Calculated properties

Formula; Symmetry; Theory; Result
La4As2O4S5; P1; DFT (r2SCAN); "second-order elastic constant C24 2.4 GPa; second-order elastic constant C25 -1.8 GPa; second-order elastic constant C26 -2.2 GPa; second-order elastic constant C34 8.7 GPa; second-order elastic constant C35 -7.6 GPa; second-order elastic constant C36 -6.2 GPa"
HfSiTe; P4/nmm; r2SCAN+rVV10; "L* value 66; CIE a* 2; b* -6; C*ab 6"
TmMgGa; P-62m; DFT (r2SCAN); "intraband plasma frequency 1.83 eV; rms electron group velocity at EF 5.15 ×10⁵ m/s; λ × ρ0 78.3 ×10⁻¹⁶ Ω m²; ωp,min 1.50 eV; maximum plasma frequency 2.36 eV; product of resistivity and electron mean free path along the most favourable axis 49.3 ×10⁻¹⁶ Ω m²"
Tl2CuCdCl6; I4/m; r2SCAN+rVV10; magnetization M 0.0 μ_B/atom